Simulation summary

At the HSE06 ΔSCF on r²SCAN+rVV10 geometries level, a surface Hf atom (bonded to 4 O and 2 F, and to N of the adsorbate; 1.1 Å below the adsorbate-free surface's top heavy atom) beside intact adsorbed N2 on monoclinic HfO$_{2}$(001) after fluorination, with 7.6 F atoms/nm² in bridge sites (coverage 0.95 per nm²) (remark: its lab check passed, but had no case like this; one of several forms of this termination; the surface is metastable, as it has a lower form; less sure for a transition metal in a compound) shows a Hf 4f7/2 relative binding energy (substrate line set to zero) of 0.23 eV.